Relaxed structures from a DFT study of the reaction O2 → O* + O* (dissociative adsorption) on bare Ir(111)

They can include metastable forms and reference structures, such as a clean host or a free molecule. Learned potentials proposed many of the starting structures, and made any amorphous part.

A slab (Ir64O2), relaxed in r2SCAN+rVV10 with the first 32 atoms held:
66
Lattice="10.8437 0 0 -5.4218 9.3909 0 0 0 22.5" pbc="T T F"
Ir 0 1.565 6
Ir 2.711 1.565 6
Ir 5.422 1.565 6
Ir 8.133 1.565 6
Ir -1.355 3.913 6
Ir 1.355 3.913 6
Ir 4.066 3.913 6
Ir 6.777 3.913 6
Ir -2.711 6.261 6
Ir 0 6.261 6
Ir 2.711 6.261 6
Ir 5.422 6.261 6
Ir -4.066 8.608 6
Ir -1.355 8.608 6
Ir 1.355 8.608 6
Ir 4.066 8.608 6
Ir 1.355 0.783 8.213
Ir 4.066 0.783 8.213
Ir 6.777 0.783 8.213
Ir 9.488 0.783 8.213
Ir 0 3.13 8.213
Ir 2.711 3.13 8.213
Ir 5.422 3.13 8.213
Ir 8.133 3.13 8.213
Ir -1.356 5.478 8.213
Ir 1.355 5.478 8.213
Ir 4.066 5.478 8.213
Ir 6.777 5.478 8.213
Ir -2.711 7.826 8.213
Ir 0 7.826 8.213
Ir 2.711 7.826 8.213
Ir 5.422 7.826 8.213
Ir 2.704 0.026 10.427
Ir 5.417 0.003 10.393
Ir 1.346 2.343 10.387
Ir 4.038 2.334 10.42
Ir 6.768 2.35 10.386
Ir -1.359 2.354 10.385
Ir -2.707 4.703 10.383
Ir 0.018 4.681 10.428
Ir 2.682 4.682 10.42
Ir 5.411 4.692 10.379
Ir -4.061 7.047 10.384
Ir -1.355 7.046 10.394
Ir 1.352 7.042 10.392
Ir 4.062 7.039 10.387
Ir 2.705 9.39 10.387
Ir 5.421 9.389 10.384
Ir -0.061 1.531 12.542
Ir 4.13 3.951 12.545
Ir 5.44 1.561 12.57
Ir 8.124 1.569 12.564
Ir -1.364 3.911 12.564
Ir 6.791 3.919 12.562
Ir -2.708 6.262 12.567
Ir -0.003 6.274 12.57
Ir 2.717 6.278 12.568
Ir 5.435 6.269 12.563
Ir -4.072 8.602 12.564
Ir -1.346 8.6 12.57
Ir 1.358 8.609 12.572
Ir 4.065 8.599 12.565
Ir 2.714 1.586 12.679
Ir 1.378 3.905 12.677
O 2.388 2.142 14.531
O 1.692 3.345 14.531

A slab (Ir64O2), relaxed in r2SCAN+rVV10 with the first 32 atoms held:
66
Lattice="10.8437 0 0 -5.4218 9.3909 0 0 0 22.5" pbc="T T F"
Ir 0 1.565 6
Ir 2.711 1.565 6
Ir 5.422 1.565 6
Ir 8.133 1.565 6
Ir -1.355 3.913 6
Ir 1.355 3.913 6
Ir 4.066 3.913 6
Ir 6.777 3.913 6
Ir -2.711 6.261 6
Ir 0 6.261 6
Ir 2.711 6.261 6
Ir 5.422 6.261 6
Ir -4.066 8.608 6
Ir -1.355 8.608 6
Ir 1.355 8.608 6
Ir 4.066 8.608 6
Ir 1.355 0.783 8.213
Ir 4.066 0.783 8.213
Ir 6.777 0.783 8.213
Ir 9.488 0.783 8.213
Ir 0 3.13 8.213
Ir 2.711 3.13 8.213
Ir 5.422 3.13 8.213
Ir 8.133 3.13 8.213
Ir -1.356 5.478 8.213
Ir 1.355 5.478 8.213
Ir 4.066 5.478 8.213
Ir 6.777 5.478 8.213
Ir -2.711 7.826 8.213
Ir 0 7.826 8.213
Ir 2.711 7.826 8.213
Ir 5.422 7.826 8.213
Ir -0.002 0.002 10.394
Ir 2.707 0.002 10.395
Ir 5.419 0 10.391
Ir 8.129 0 10.392
Ir -1.338 2.337 10.419
Ir 1.354 2.34 10.368
Ir 4.043 2.338 10.419
Ir 6.775 2.346 10.392
Ir -2.706 4.69 10.381
Ir 0.018 4.683 10.419
Ir 2.687 4.684 10.418
Ir 5.411 4.69 10.381
Ir -1.354 7.038 10.389
Ir 1.353 7.044 10.391
Ir 4.06 7.039 10.392
Ir 6.774 7.046 10.379
Ir 0.007 1.57 12.626
Ir 2.704 1.568 12.627
Ir 5.422 1.561 12.568
Ir 8.132 1.561 12.568
Ir -1.389 3.921 12.56
Ir 4.1 3.921 12.56
Ir 6.778 3.918 12.566
Ir 1.356 3.961 12.637
Ir -2.714 6.257 12.564
Ir -0.014 6.285 12.568
Ir 2.725 6.287 12.569
Ir 5.428 6.256 12.563
Ir -4.066 8.563 12.552
Ir -1.348 8.602 12.568
Ir 1.355 8.612 12.573
Ir 4.06 8.602 12.568
O 1.356 1.846 14.259
O 1.356 3.272 14.482

A slab (Ir64O2), relaxed in r2SCAN+rVV10 with the first 32 atoms held:
66
Lattice="10.8437 0 0 -5.4218 9.3909 0 0 0 22.5" pbc="T T F"
Ir 0 1.565 6
Ir 2.711 1.565 6
Ir 5.422 1.565 6
Ir 8.133 1.565 6
Ir -1.356 3.913 6
Ir 1.356 3.913 6
Ir 4.066 3.913 6
Ir 6.777 3.913 6
Ir -2.711 6.261 6
Ir 0 6.261 6
Ir 2.711 6.261 6
Ir 5.422 6.261 6
Ir -4.066 8.608 6
Ir -1.356 8.608 6
Ir 1.356 8.608 6
Ir 4.066 8.608 6
Ir 1.356 0.783 8.214
Ir 4.066 0.783 8.214
Ir 6.777 0.783 8.214
Ir 9.488 0.783 8.214
Ir 0 3.13 8.214
Ir 2.711 3.13 8.214
Ir 5.422 3.13 8.214
Ir 8.133 3.13 8.214
Ir -1.356 5.478 8.214
Ir 1.356 5.478 8.214
Ir 4.066 5.478 8.214
Ir 6.777 5.478 8.214
Ir -2.711 7.826 8.214
Ir 0 7.826 8.214
Ir 2.711 7.826 8.214
Ir 5.422 7.826 8.214
Ir 0.002 0.003 10.391
Ir 2.706 0.032 10.427
Ir 5.421 0 10.387
Ir 8.132 0 10.387
Ir -1.355 2.35 10.391
Ir 6.776 2.348 10.387
Ir 1.35 2.36 10.399
Ir 4.062 2.35 10.385
Ir 0.007 4.691 10.411
Ir 2.698 4.694 10.398
Ir 5.392 4.684 10.427
Ir 8.127 4.7 10.385
Ir -1.362 7.045 10.385
Ir 1.354 7.041 10.391
Ir 4.065 7.041 10.391
Ir 6.775 7.045 10.39
Ir -0.023 1.542 12.563
Ir 5.471 1.536 12.561
Ir 2.755 1.551 12.63
Ir 8.143 1.563 12.568
Ir -1.363 3.911 12.564
Ir 1.33 3.928 12.635
Ir 4.1 3.882 12.629
Ir 6.797 3.914 12.566
Ir -2.707 6.258 12.566
Ir -0.002 6.268 12.564
Ir 2.72 6.293 12.562
Ir 5.423 6.259 12.569
Ir -4.064 8.608 12.569
Ir -1.347 8.591 12.566
Ir 1.362 8.6 12.568
Ir 4.074 8.604 12.571
O 3.148 2.878 14.255
O 1.916 3.59 14.49

A slab (Ir64O2), relaxed in r2SCAN+rVV10 with the first 32 atoms held:
66
Lattice="10.8437 0 0 -5.4218 9.3909 0 0 0 22.5" pbc="T T F"
Ir 0 1.565 6
Ir 2.711 1.565 6
Ir 5.422 1.565 6
Ir 8.133 1.565 6
Ir -1.355 3.913 6
Ir 1.355 3.913 6
Ir 4.066 3.913 6
Ir 6.777 3.913 6
Ir -2.711 6.261 6
Ir 0 6.261 6
Ir 2.711 6.261 6
Ir 5.422 6.261 6
Ir -4.066 8.608 6
Ir -1.355 8.608 6
Ir 1.355 8.608 6
Ir 4.066 8.608 6
Ir 1.355 0.783 8.213
Ir 4.066 0.783 8.213
Ir 6.777 0.783 8.213
Ir 9.488 0.783 8.213
Ir 0 3.13 8.213
Ir 2.711 3.13 8.213
Ir 5.422 3.13 8.213
Ir 8.133 3.13 8.213
Ir -1.356 5.478 8.213
Ir 1.355 5.478 8.213
Ir 4.066 5.478 8.213
Ir 6.777 5.478 8.213
Ir -2.711 7.826 8.213
Ir 0 7.826 8.213
Ir 2.711 7.826 8.213
Ir 5.422 7.826 8.213
Ir 0.001 0.018 10.405
Ir 2.71 0 10.387
Ir 5.421 -0.001 10.386
Ir 8.129 0.002 10.39
Ir 4.063 2.349 10.386
Ir 6.777 2.349 10.386
Ir 9.486 2.35 10.379
Ir 1.351 2.365 10.409
Ir -2.696 4.686 10.407
Ir -0.002 4.696 10.377
Ir 2.693 4.69 10.409
Ir 5.422 4.696 10.387
Ir -4.067 7.044 10.387
Ir -1.34 7.034 10.407
Ir 1.353 7.044 10.379
Ir 4.052 7.033 10.405
Ir -0.005 1.522 12.628
Ir 2.758 1.54 12.566
Ir 8.095 1.54 12.565
Ir 5.417 1.568 12.569
Ir -1.411 3.904 12.639
Ir 4.112 3.884 12.566
Ir 6.789 3.921 12.564
Ir -2.696 6.252 12.559
Ir -0.021 6.313 12.639
Ir 2.747 6.287 12.628
Ir 5.417 6.258 12.56
Ir -4.067 8.613 12.56
Ir -1.358 8.594 12.564
Ir 4.074 8.604 12.561
Ir 1.358 8.654 12.565
Ir 1.407 3.882 12.707
O -0.065 3.082 13.91
O 1.365 5.559 13.909

A slab (Ir64O2), relaxed in r2SCAN+rVV10 with the first 32 atoms held:
66
Lattice="10.8437 0 0 -5.4218 9.3909 0 0 0 22.5" pbc="T T F"
Ir 0 1.565 6
Ir 2.711 1.565 6
Ir 5.422 1.565 6
Ir 8.133 1.565 6
Ir -1.355 3.913 6
Ir 1.355 3.913 6
Ir 4.066 3.913 6
Ir 6.777 3.913 6
Ir -2.711 6.261 6
Ir 0 6.261 6
Ir 2.711 6.261 6
Ir 5.422 6.261 6
Ir -4.066 8.608 6
Ir -1.355 8.608 6
Ir 1.355 8.608 6
Ir 4.066 8.608 6
Ir 1.355 0.783 8.213
Ir 4.066 0.783 8.213
Ir 6.777 0.783 8.213
Ir 9.488 0.783 8.213
Ir 0 3.13 8.213
Ir 2.711 3.13 8.213
Ir 5.422 3.13 8.213
Ir 8.133 3.13 8.213
Ir -1.356 5.478 8.213
Ir 1.355 5.478 8.213
Ir 4.066 5.478 8.213
Ir 6.777 5.478 8.213
Ir -2.711 7.826 8.213
Ir 0 7.826 8.213
Ir 2.711 7.826 8.213
Ir 5.422 7.826 8.213
Ir -0.004 0.014 10.391
Ir 2.708 0.006 10.396
Ir 5.421 0.002 10.38
Ir 8.129 0 10.386
Ir 1.352 2.349 10.364
Ir 4.052 2.348 10.398
Ir 6.774 2.346 10.384
Ir -1.344 2.356 10.411
Ir -2.703 4.691 10.392
Ir -0.001 4.692 10.363
Ir 2.684 4.684 10.426
Ir 5.416 4.69 10.379
Ir -4.065 7.047 10.368
Ir -1.352 7.039 10.396
Ir 1.346 7.036 10.396
Ir 4.059 7.042 10.38
Ir -0.037 1.514 12.639
Ir 2.744 1.548 12.629
Ir 5.418 1.56 12.564
Ir 8.13 1.564 12.563
Ir -1.416 3.905 12.639
Ir 4.108 3.931 12.561
Ir 6.785 3.909 12.563
Ir -2.748 6.281 12.554
Ir 0.001 6.298 12.63
Ir 2.748 6.286 12.564
Ir 5.423 6.259 12.56
Ir -4.067 8.562 12.554
Ir -1.346 8.614 12.562
Ir 1.35 8.605 12.566
Ir 4.068 8.612 12.564
Ir 1.418 3.951 12.732
O 1.345 2.246 13.903
O -0.096 4.742 13.905

A slab (Ir64O2), relaxed in r2SCAN+rVV10 with the first 32 atoms held:
66
Lattice="10.8437 0 0 -5.4218 9.3909 0 0 0 22.5" pbc="T T F"
Ir 0 1.565 6
Ir 2.711 1.565 6
Ir 5.422 1.565 6
Ir 8.133 1.565 6
Ir -1.356 3.913 6
Ir 1.356 3.913 6
Ir 4.066 3.913 6
Ir 6.777 3.913 6
Ir -2.711 6.261 6
Ir 0 6.261 6
Ir 2.711 6.261 6
Ir 5.422 6.261 6
Ir -4.066 8.608 6
Ir -1.356 8.608 6
Ir 1.356 8.608 6
Ir 4.066 8.608 6
Ir 1.356 0.783 8.214
Ir 4.066 0.783 8.214
Ir 6.777 0.783 8.214
Ir 9.488 0.783 8.214
Ir 0 3.13 8.214
Ir 2.711 3.13 8.214
Ir 5.422 3.13 8.214
Ir 8.133 3.13 8.214
Ir -1.356 5.478 8.214
Ir 1.356 5.478 8.214
Ir 4.066 5.478 8.214
Ir 6.777 5.478 8.214
Ir -2.711 7.826 8.214
Ir 0 7.826 8.214
Ir 2.711 7.826 8.214
Ir 5.422 7.826 8.214
Ir -0.001 0.003 10.38
Ir 2.707 0.017 10.41
Ir 5.419 0.001 10.386
Ir 8.133 0.001 10.386
Ir -1.341 2.339 10.408
Ir 1.353 2.349 10.377
Ir 4.049 2.342 10.409
Ir 6.776 2.348 10.387
Ir -2.712 4.696 10.387
Ir 0.015 4.687 10.407
Ir 2.709 4.696 10.38
Ir 5.407 4.686 10.405
Ir -1.356 7.043 10.387
Ir 1.355 7.042 10.386
Ir 4.063 7.046 10.39
Ir -4.065 7.061 10.406
Ir 5.467 1.536 12.567
Ir -0.056 1.557 12.64
Ir 8.143 1.574 12.564
Ir -1.341 3.904 12.56
Ir 4.102 3.939 12.628
Ir 6.772 3.911 12.56
Ir 1.335 3.966 12.639
Ir -0.002 6.246 12.564
Ir -2.712 6.266 12.56
Ir 2.714 6.306 12.565
Ir 5.429 6.257 12.562
Ir -4.071 8.564 12.629
Ir -1.308 8.583 12.567
Ir 1.351 8.611 12.569
Ir 4.029 8.584 12.566
Ir 2.763 1.536 12.708
O 1.29 0.733 13.909
O 2.721 3.212 13.91
